Calculations on Sr5Ge2N6 in C2/c with HSE yield a total magnetic moment per atom of 0.00 μ_B/atom.
Calculations on CsSb2O8P in #12 with r²SCAN+rVV10 yield a total magnetic moment per atom of 0.00 μ_B/atom.
With r²SCAN+rVV10, we obtain for Mo3N2 in #70 a total magnetic moment per atom of 0.00 μ_B/atom.
With r²SCAN+U, we obtain for Zn2Mn3O8 in P4332 a total magnetic moment per atom of 0.69 μ_B/atom.
With r²SCAN+U, we obtain for CoHF3 in #62 (remark: the magnetic order is undecided) a total magnetic moment per atom of 0.00 μ_B/atom.
With r²SCAN, we obtain for PbY4S2 in #63 a total magnetic moment per atom of 0.00 μ_B/atom.
With r²SCAN, we obtain for Ce5Si3 in #193 a total magnetic moment per atom of 0.97 μ_B/atom.
With HSE, we obtain for WLi4O5 in #79 a total magnetic moment per atom of 0.00 μ_B/atom.
Calculations on Mn5Ge in #65 with r²SCAN+rVV10 (remark: the magnetic order is undecided) yield a total magnetic moment per atom of 0.38 μ_B/atom.
Calculations on Nb4Ba4O11 in #123 with r²SCAN yield a total magnetic moment per atom of 0.00 μ_B/atom.
With r²SCAN, we obtain for CuTi8O40S7 in #1 a total magnetic moment per atom of 0.02 μ_B/atom.
Calculations on ScZrBi in I4/mmm with r²SCAN+rVV10 yield a total magnetic moment per atom of 0.00 μ_B/atom.